| compound | space group | case | theory | remark | result |
|---|---|---|---|---|---|
| ZrMo₂Se₄Te₂ | Cm, no. 8 | two-dimensional structure, N = 2 layers | vdW-DF3-opt1 | - | density of states within about 0.2 eV of the Fermi level 0.493 states/eV per atom |
| TaSn₃S₈ | P2/m, no. 10 | neutral Cu at an interstitial site, 24-atom supercell | r2SCAN+D3(BJ) | - | density of states within about 0.4 eV of the Fermi level 0.201 states/eV per atom |
| InGa₅P₆ | P2, no. 3 | - | HSE | - | computed widest gap near the Fermi level 2.297 eV; computed gap between filled and empty levels 2.297 eV |
| ε-InSe | P-6m2 | Fe substituting for Se (site 1 of 2), 25% Fe | r2SCAN+SOC | doubtful: the moment doesn't fit the electron count, so bands are partly filled on this k-mesh | net spin moment of the cell 2.653 μB; largest spin moment on one atom 2.967 μB; largest orbital moment on one atom, in size 0.075 μB |
| Zr₃W₂ | Fmmm, no. 69 | - | HSE | - | computed band gap 0.00 eV |
| Cd₂Hg₃S₂Se₃ | Cm, no. 8 | - | AK13 | - | mean electron mass 0.11 m_e |
| Cd₅SeTe₄ | I4̄m2, no. 119 | - | r²SCAN | - | volume 33.9 Å³/atom |
| MgSc₂Co | P4/mmm, no. 123 | Sc-site Zr, 1 in every 16 substituted | r²SCAN | - | net spin moment of the cell 9.193 μB; largest spin moment on one atom 1.481 μB |